Calculated properties

InAu2Hf2 in P42/mnm, no. 136, substitutional lead impurity at the indium site (PbIn), 1 in 8 by PET-OMat-S (machine-learned potential) => substitution energy E_sub 0.8 eV